Calculated properties

formula  symmetry  system  method  remark  CBM effective mass [m0]
Cs$_2$HfClBr$_5$  No. 107  using the Cs$_2$TiClBr$_5$ cell parameters  LAK  doubtful  1.50
Li$_2$HgSiSSe$_3$  No. 8  -  PBEsol  -  0.18
K$_6$Fe$_2$O$_5$  No. 8  uniaxially strained by +1.6% along [001]  r²SCAN  -  0.93
LuGaH$_4$F$_2$  No. 139  -  PBEsol  -  0.33